We ran r²SCAN on CaZrAl8 (C2/m, #12) (at the lattice parameters of BaZrAl8) and found that its density of states N(E) averaged over approximately EF ± 0.2 eV is 0.343 states/eV per atom.